Computed values

Within BLYP, NiRuMo2 [Pmm2] is found to have an electronic DOS in a window of about ±0.2 eV centered on the Fermi energy of 1.125 states/eV per atom, a mean Fermi speed of 3.259 10⁵ m/s and a ΔE (vs. P4/mmm phase) of 33.39 meV atom⁻¹. IrPt4 [I4/m] (-1% uniaxial strain along [110]) was studied in MS-PBEl, where its electronic DOS in a window of about ±0.2 eV centered on the Fermi energy equals 1.445 states/eV per atom, its E_strain equals 1.301 meV atom⁻¹ and its σ (uniaxial, tension positive) equals -2.884 GPa. Au2AgSb2Sn [P-4m2] was studied in DFT-LDA, where its electronic DOS in a window of about ±0.2 eV centered on the Fermi energy equals 0.300 states/eV per atom. Within HSE06 hybrid DFT, In2Au4AsBi [Fmmm] (at the lattice parameters of In2Au4SbBi) (remark: doubtful: it relaxed to a cell whose proportions differ from the given one's by over 8%) is found to have an electronic DOS in a window of about ±0.2 eV centered on the Fermi energy of 0.343 states/eV per atom. ZnBa2Ge [Fm-3m] (at the lattice parameters of Ba2ZnSn) was studied in DFT-LDA, where its electronic DOS in a window of about ±0.2 eV centered on the Fermi energy equals 0.178 states/eV per atom and its mean Fermi speed equals 3.492 10⁵ m/s. HfPt2Se5Te [P3m1] was studied in vdW-DF3-opt2, where its electronic DOS in a window of about ±0.2 eV centered on the Fermi energy equals 0.252 states/eV per atom. RuTaN2 [Pmma] was studied in optB86b-vdW, where its electronic DOS in a window of about ±0.2 eV centered on the Fermi energy equals 0.573 states/eV per atom. AlPd6Ta [P4/mmm] was studied in HSE06 hybrid DFT, where its electronic DOS in a window of about ±0.2 eV centered on the Fermi energy equals 0.114 states/eV per atom. Within r2SCAN meta-GGA, Zn2Pd3Hf [P4/mmm] is found to have an electronic DOS in a window of about ±0.2 eV centered on the Fermi energy of 0.397 states/eV per atom, a ħω_p (directional average) of 5.508 eV, a free-carrier plasma energy in the ab plane of 6.018 eV, a c-axis Drude plasma frequency of 4.313 eV, a ρ_0λ averaged over transport directions of 11.39 10⁻¹⁶ Ω m² and a product of resistivity and electron mean free path in the ab plane of 9.580 10⁻¹⁶ Ω m². Within r2SCAN meta-GGA, MnP-type palladium monosilicide [Pnma] (-3.6% equibiaxial strain in (100), other strain components zero) is found to have an electronic DOS in a window of about ±0.2 eV centered on the Fermi energy of 0.255 states/eV per atom, an E_strain of 49.50 meV atom⁻¹ and an average in-plane normal stress (+ tensile, − compressive) of -16.22 GPa. PdCo2Mn [P4mm] was studied in PBEsol+SOC, where its electronic DOS in a window of about ±0.2 eV centered on the Fermi energy equals 0.802 states/eV per atom, its maximum local spin moment equals 3.513 Bohr magnetons and its largest single-atom μ_orb (magnitude) equals 0.090 Bohr magnetons. Within r2SCAN meta-GGA, Ga2RhRu [Fm-3m] is found to have an electronic DOS in a window of about ±0.2 eV centered on the Fermi energy of 0.257 states/eV per atom, a ħω_p (directional average) of 6.256 eV and a ρ_0λ averaged over transport directions of 11.31 10⁻¹⁶ Ω m². Ru2Nb [I4/mmm] (at the lattice parameters of MoRu2) was studied in HISS+SOC, where its electronic DOS in a window of about ±0.2 eV centered on the Fermi energy equals 0.477 states/eV per atom and its mean Fermi speed equals 5.827 10⁵ m/s. Within rVV10, Hf6PtAl2 [P-62m] is found to have an electronic DOS in a window of about ±0.2 eV centered on the Fermi energy of 0.830 states/eV per atom. Within BEEF-vdW, Al2Ni3Si [P4/mmm] is found to have an electronic DOS in a window of about ±0.2 eV centered on the Fermi energy of 0.347 states/eV per atom. Within r2SCAN+SOC, Fe3Co2 [C2/m] is found to have an electronic DOS in a window of about ±0.2 eV centered on the Fermi energy of 0.454 states/eV per atom, a maximum local spin moment of 2.797 Bohr magnetons and a largest single-atom μ_orb (magnitude) of 0.070 Bohr magnetons. ZnAgRbO2 [I4mm] was studied in DFT-LDA, where its electronic DOS in a window of about ±0.2 eV centered on the Fermi energy equals 0.094 states/eV per atom. Within rMS-RPBEl, BeSr2Sb2 [Cmc2_1] is found to have an electronic DOS in a window of about ±0.2 eV centered on the Fermi energy of 0.080 states/eV per atom. CuScSi [P6_3/mmc] was studied in HSE06 hybrid DFT, where its electronic DOS in a window of about ±0.2 eV centered on the Fermi energy equals 0.261 states/eV per atom, its Hill shear modulus equals 74.43 GPa, its aggregate Young's modulus Y (VRH) equals 181.8 GPa, its elastic stiffness c11 equals 251.7 GPa, its elastic stiffness c12 equals 71.99 GPa and its elastic stiffness c13 equals 64.23 GPa. CuCo4Sc5 [P4/mmm] was studied in DFT (PBEsol), where its electronic DOS in a window of about ±0.2 eV centered on the Fermi energy equals 0.522 states/eV per atom, its Hill shear modulus equals 54.65 GPa, its aggregate Young's modulus Y (VRH) equals 142.7 GPa, its elastic stiffness c11 equals 201.7 GPa, its elastic stiffness c12 equals 86.88 GPa and its elastic stiffness c13 equals 82.59 GPa. CuNb4 [C2/m] was studied in DFT (PBEsol), where its electronic DOS in a window of about ±0.2 eV centered on the Fermi energy equals 0.976 states/eV per atom, its Hill shear modulus equals 48.11 GPa, its aggregate Young's modulus Y (VRH) equals 132.0 GPa, its Poisson's ratio (Hill) equals 0.372, its v_L (polycrystal) equals 5.187 km s⁻¹ and its polycrystalline transverse sound velocity equals 2.341 km s⁻¹. Zn4AgIrSi2 [P-6m2] was studied in DFT (PBEsol), where its electronic DOS in a window of about ±0.2 eV centered on the Fermi energy equals 0.294 states/eV per atom. Within HSE06 hybrid DFT, V4Mo [R-3m] (at 12 GPa) is found to have an electronic DOS in a window of about ±0.2 eV centered on the Fermi energy of 0.932 states/eV per atom. Within TM, Al5Zn3 [Cmmm] is found to have an electronic DOS in a window of about ±0.2 eV centered on the Fermi energy of 0.337 states/eV per atom. RuGe [P6/mmm] (on the lattice of FeGe) was studied in WC, where its electronic DOS in a window of about ±0.2 eV centered on the Fermi energy equals 1.245 states/eV per atom, its spin polarisation of the electronic states near the Fermi level equals -8.30 % and its maximum local spin moment equals 0.273 Bohr magnetons. Within DFT (PBEsol), Fe4PdPt3 [I4/mmm] is found to have an electronic DOS in a window of about ±0.2 eV centered on the Fermi energy of 0.647 states/eV per atom, a spin polarisation of the electronic states near the Fermi level of -39.60 %, a Hill shear modulus of 103.8 GPa, an aggregate Young's modulus Y (VRH) of 269.4 GPa, an elastic stiffness c11 of 413.6 GPa and an elastic stiffness c12 of 80.52 GPa. LiAuNb [Cmme] (at the lattice parameters of NbAuAg) was studied in HSE06 hybrid DFT, where its electronic DOS in a window of about ±0.2 eV centered on the Fermi energy equals 0.345 states/eV per atom. Within LDA (VWN), CaAlYZn [P4mm] is found to have an electronic DOS in a window of about ±0.2 eV centered on the Fermi energy of 0.609 states/eV per atom and a mean Fermi speed of 3.721 10⁵ m/s. Within rSCAN, TaSi2C3 [Imm2] is found to have an electronic DOS in a window of about ±0.2 eV centered on the Fermi energy of 0.327 states/eV per atom. Within HSE06 hybrid DFT, Al3Rh2Mn [P4/mmm] (+1.5% equibiaxial strain in (001), other strain components zero) is found to have an electronic DOS in a window of about ±0.2 eV centered on the Fermi energy of 0.239 states/eV per atom, a spin polarisation of the electronic states near the Fermi level of -28.57 %, a maximum local spin moment of 3.789 Bohr magnetons, an E_strain of 6.575 meV atom⁻¹ and an average in-plane normal stress (+ tensile, − compressive) of 4.793 GPa. TaYAs [I4/mmm] (+1.5% biaxial strain parallel to (001)) was studied in optB88-vdW, where its electronic DOS in a window of about ±0.2 eV centered on the Fermi energy equals 0.660 states/eV per atom, its E_strain equals 7.001 meV atom⁻¹ and its average in-plane normal stress (+ tensile, − compressive) equals 3.560 GPa. Within DFT-LDA, PtNiTi2 [P4mm] is found to have an electronic DOS in a window of about ±0.2 eV centered on the Fermi energy of 1.112 states/eV per atom and a mean Fermi speed of 2.538 10⁵ m/s.